Calculated properties

gaseous Ga(CH2tBu)Cl2, name: dichloro(neopentyl)gallium; binary-encounter-Bethe (BEB) theory on G0W0 levels//ωB97X-D3(BJ) (remark: not checked against measurements); total cross section for ionization by electron impact at 12 eV: 0.267 Å²; total cross section for ionization by electron impact at 15 eV: 2.88 Å²; total cross section for ionization by electron impact at 20 eV: 8.50 Å²; total cross section for ionization by electron impact at 30 eV: 16.3 Å²; total cross section for ionization by electron impact at 50 eV: 22.4 Å²; total cross section for ionization by electron impact at 70 eV: 23.6 Å²
gaseous MoH(CO)2, name: dicarbonylhydridomolybdenum; binary-encounter-Bethe (BEB) theory on G0W0 levels//ωB97X-D3(BJ) (remark: not checked against measurements); total cross section for ionization by electron impact at 8 eV: 0.0337 Å²; total cross section for ionization by electron impact at 10 eV: 0.805 Å²; total cross section for ionization by electron impact at 12 eV: 1.79 Å²; total cross section for ionization by electron impact at 15 eV: 3.26 Å²; total cross section for ionization by electron impact at 20 eV: 6.13 Å²; total cross section for ionization by electron impact at 30 eV: 9.92 Å²
bare Nb(110), etch step CH3F(g) → CH3 (on 3 Nb) + F (on 3 Nb) (CH3F breaking its C-F bond), 1.23 nm² cell; r2SCAN+rVV10; interatomic F-C distance in the activated complex (bond cleaved by the reaction): 1.74 Å; lower bound on the barrier's imaginary frequency along the reaction coordinate at the transition state: 862 1/cm
amorphous In-Zn oxide (In:Zn = 5:1), In atom (bonded to 4 O at 2.00 to 2.13 Å), defect-free, quenched sample 4; DFT-r2SCAN (remark: such values missed their lab check, which had only other elements; a learned potential made the glass; the sign means little, as η is near 1); indium-115 quadrupolar coupling C_Q: -204 MHz; quadrupole asymmetry parameter η: 0.95
bare Co(0001) slab, C atom (bonded to 3 H and Ga; one of 2 alike) of intact adsorbed GaMe3, surface coverage 1.19 nm⁻²; r2SCAN ΔSCF on r2SCAN+rVV10 geometries (remark: not checked against measurements; at best metastable, as a reacted form is lower); chemical shift ΔEb of the C 1s core level, vacuum-referenced by adding the adsorbate-free surface's work function, relative to C bound to 3 H and Ga in an isolated Ga(CH3)3 molecule: -1.71 eV; initial-state part of the C 1s shift (relative to C bonded to 3 H and Ga in gaseous GaMe3, after adding the adsorbate-free surface's work function): 0.74 eV; final-state (screening) part of the C 1s shift (relative to C bonded to 3 H and Ga in gaseous GaMe3, after adding the adsorbate-free surface's work function): -2.45 eV
non-crystalline In–Ga–Zn oxide with [In]:[Ga]:[Zn] = 1:4:1, O atom (bonded to 1 In and 2 Ga; 1.81 Å from the defect) at interstitial H (charge -1; as a hydroxyl; nearest metals Zn at 2.4 Å, Ga at 2.5 Å, Zn at 2.6 Å, Ga at 2.6 Å and In at 3.1 Å); HSE06 on r2SCAN geometries (remark: such values missed their lab check; a learned potential made the glass; metals trap two of the electrons, and in HSE06 such forms are almost never as stable as charge +1; includes a lasting rearrangement of the glass); ¹⁷O C_Q: -3.75 MHz
V_O + H near the interface of a-HfO2 on a-Al2O3, within non-crystalline Al2O3, 5.0 Å from interface no. 1; HISS (remark: one site in one model; not checked against measurements); binding energy of H relative to a free H atom (positive if bound), charge state 0 before and after binding: 2.00 eV; H binding energy with EF at the conduction band edge of a-HfO2 (free-atom reference, positive = bound): 3.25 eV
W (space group No. 229), ordered alloy with Al substituting for 1 of 16 W atoms, neutral W15Al supercell, space group Pm-3m, uniaxial tension along [100], transverse stresses relaxed; RPBE; Cauchy stress at 1% tensile strain: 3.45 GPa; Cauchy stress at 2.5% tensile strain: 8.16 GPa; Cauchy stress at 5% tensile strain: 14.7 GPa; Cauchy stress at 7.5% tensile strain: 19.5 GPa; Cauchy stress at 10% tensile strain: 22.1 GPa; Cauchy stress at 12.5% tensile strain: 23.2 GPa
α-Ga2O3 (space group R-3c), Fe on Ga's site, charge +2, 3 unpaired electrons; DFT-PBEsol; Fe-O bond length (3 nearest O atoms): 1.81 Å; Fe–O stretching force constant for the 3 nearest O neighbors: 10.0 eV/Å²; d(Fe–O) for the 4th–6th nearest O atoms: 1.95 Å; radial spring constant between iron and the 4th to 6th closest oxygen atoms: 3.8 eV/Å²
isolated Co adatom on Cu(111) with 25% Zr in the top layer; RPBE (remark: not checked against measurements; the adatom is metastable, as it's lower once it enters or rearranges the surface; functionals disagree on its spin; the added element's arrangement is assumed); lowest hopping diffusion barrier: 0.347 eV; exchange diffusion barrier with a surface atom: 0.486 eV
amorphous SiBCN with 8 at.% H (Si28B24N54C8H10 model), reaction Si-N + HBr → Si-Br + H-N of one molecule with one Si-N bond, one site picked for a low TS, d(Si–N) = 1.76 Å, CN(attacked Si) = 4 N, CN(leaving N) = 1 H + 2 Si, angles to the bond at N = 123°, 123°; r2SCAN+rVV10 (remark: this method missed its lab check on reaction energies; the glass is a bond-switching model; this glass's gap and easiest reactions may be those of defects; the molecule splits at another bond first; the attacked bond doesn't fully break); reaction free energy (25 °C, 1 bar of each gas): -0.46 eV; reaction free energy (400 °C, 1 bar of each gas): 0.09 eV; reaction free energy (900 °C, 1 bar of each gas): 0.80 eV
Mo1 N1 (space group No. 62), interstitial boron (B_i) diffusion, stable configuration: substitutional B on the N sublattice plus the ejected N atom; PBEsol on rescaled r2SCAN geometries (remark: not checked against measurements); migration energy for three-dimensional diffusion excluding zero-point energy: 2.63 eV; migration energy Em for three-dimensional diffusion including r2SCAN ZPE: 2.61 eV
antiparallel bilayer of CdI2-type ZnBr2 on ZrS2 midway between AbC AcB and AbC BaC stacking, sites labeled bottom to top, uppercase for anions and lowercase for cations, strained to the same lattice parameter; r2SCAN+rVV10 (remark: not checked against measurements); total energy minus that of the AbC AcB-stacked structure: 15.96 meV per unit cell; interlayer gap Δz between the interfacial atomic planes: 3.273 Å; electrostatic potential jump from the vacuum below to the vacuum above: 86.8 mV
alpha-quartz SiO2, Cu_i–Al_Si center, lowest-energy configuration for each charge state; DD-r2SCAN (remark: not checked against measurements); trap level Et − Ev (+1/0): 4.79 eV; pressure derivative of the (+1/0) level position above the valence-band maximum: 41 meV/GPa; pressure coefficient of the energy separation from the (+1/0) level up to the CBM: 88 meV/GPa
Ni (space group Fm-3m), in tension along [100], other stresses relaxed; DFT-PBEsol; Cauchy stress at 1% tensile strain: 1.93 GPa; Cauchy stress at 2.5% tensile strain: 4.96 GPa; Cauchy stress at 5% tensile strain: 10.0 GPa; Cauchy stress at 7.5% tensile strain: 14.9 GPa; Cauchy stress at 10% tensile strain: 19.5 GPa; Cauchy stress at 12.5% tensile strain: 23.6 GPa
Dy₂O₃ (space group Ia3̄), cobalt replacing dysprosium, site 8a, first coordination shell 6 × O, average site–O distance 2.28 Å; DFT-HSE06 (remark: less sure for a partly filled d or f shell; a charge may not be stable; the host's gap may be too narrow; this method missed its lab check); trap level Et − Ev (+2/+1): 0.25 eV; trap depth Ec − Et (+2/+1): 5.21 eV; trap level Et − Ev (-1/-2): 5.36 eV; trap depth Ec − Et (-1/-2): 0.10 eV
gas-phase reaction Mo(PF3)5 → Mo(PF3)4 + PF3; a collision-limit estimate on ωB97M-V//PBE0-D3(BJ) (remark: not checked against measurements); upper-bound log10 k(p→∞) at 200 °C, with k in s⁻¹: 1.4; upper-bound log10 k(p→∞) at 300 °C, with k in s⁻¹: 4.4; upper-bound log10 k(p→∞) at 400 °C, with k in s⁻¹: 6.6
non-crystalline In-Ga oxide of metal composition In:Ga = 1:5, In atom (bonded to 6 O; to 5 O without the defect; 2.86 Å from the defect) at an O vacancy holding two H (charge +2; as one H on metal and a hydroxyl; the missing O was bonded to 1 In and 2 Ga; nearest metals Ga at 1.8 Å, Ga at 1.9 Å, In at 2.3 Å, Ga at 3.1 Å and Ga at 3.3 Å); HSE06 on r2SCAN geometries (remark: such values missed their lab check, which had only other elements; a learned potential made the glass); indium-115 quadrupolar coupling C_Q: -195 MHz
Si (space group No. 227), Si-site Pd impurity at the 90-degree Shockley partial dislocation, Burgers vector 1/6⟨112⟩, line along ⟨110⟩, glide plane (111), core structure: glide set, with the single-period reconstruction, one defect per 15.4 Å of line; DFT-r2SCAN; Pd nearest-neighbour distance at the dislocation core (q = 0): 2.33 Å; Löwdin atomic charge of Pd at the dislocation core (defect charge state 0): 0.40 e; distance of the lowest-energy site from the dislocation core centre, charge state 0: 0.8 Å; Voronoi excess volume, before segregation, of its most favourable core site at charge 0: 0.0 %
protonolysis reaction WBr5(g) + CH3OH(g) → W(CH3O)Br4(g) + HBr(g); PW6B95-D3(BJ)//ωB97X-D3(BJ) (remark: the same calculation in ωB97M-V missed its lab check on activation energies; strong spin-orbit coupling is left out); activation enthalpy at 298 K relative to the separated reactants on the doublet surface: -1.2 kJ/mol
H3O⁺-assisted hydrolysis of Si(OH)3–CH3 (a cluster mimicking low-k organosilica) at the Si–C bond in water, no further explicit solvent waters, etchant at 1 M, direct pathway, no adduct; ωB97M-V/SMD//B3LYP-D4 (remark: this method missed its lab check; a structure keeps a stray imaginary mode; with so few waters the separated reactants lie too high, so the etchant seems too reactive); relative electronic energy of the pre-reactive complex (separated reactants set to zero): -40.3 kJ/mol
N2 Ta1 Ti1 (space group No. 141), bound H–vacancy pair, with the vacancy on the Ti site,; r2SCAN+rVV10 on rescaled r2SCAN geometries (remark: not checked against measurements; the real crystal is probably full of vacancies, unlike this ideal one); log₁₀(N_vac/N_host) for a trapped H fraction of 0.5 at T = 100 °C: -15.1; log₁₀(N_vac/N_host) for a trapped H fraction of 0.5 at T = 400 °C: -8.5; log₁₀(N_vac/N_host) for a trapped H fraction of 0.5 at T = 800 °C: -5.5
intermediate in the gas-phase ligand metathesis WH(O)2Cl + BH3 → WH2(O)2 + BH2Cl, singlet, whose only reacting bonds are the old W-Cl and the new W-H, off the path; ωB97M-V//ωB97X-D3(BJ) (remark: not checked against measurements); H − H(separated reactants) at 298 K: -145.0 kJ/mol
(V_N + O) near the interface of polar-oriented GaN with overlying Si3N4, interface 1, GaN (0001) (Ga face)/amorphous Si3N4, d = 1.5 Å into the Si3N4; HISS (remark: one site in one model; the defect moves or rebonds away from this site; the same calculation in HSE06 missed its lab check); thermodynamic charge-state transition energy (+1/-1) from the valence band top of GaN: 3.12 eV